Computed values

When BaMg10Zn2 (Fmmm) is calculated with r2SCAN, the states at the Fermi level is 0.39 per eV per atom.
We ran r2SCAN on Ca2MgPd2Ga5 (P4/mbm) and found that its states at the Fermi level is 0.34 per eV per atom.
When Ca3ScAl8 (R3m) is calculated with r2SCAN, the states at the Fermi level is 0.43 per eV per atom.
We ran r2SCAN on Na2Au2Zn (Immm) and found that its states at the Fermi level is 0.29 per eV per atom.
When tetragonal CaMg4Ag2 intermetallic (P42/mnm) is calculated with r2SCAN, the states at the Fermi level is 0.39 per eV per atom.
When cubic Mg12RhCu6 intermetallic (Im-3) is calculated with r2SCAN, the states at the Fermi level is 0.25 per eV per atom.
We ran r2SCAN on orthorhombic Sr3Ag8In3 intermetallic (Immm) and found that its states at the Fermi level is 0.48 per eV per atom.
We ran r2SCAN+rVV10 on CoVSe4 (Pmn21) and found that its states at the Fermi level is 0.28 per eV per atom.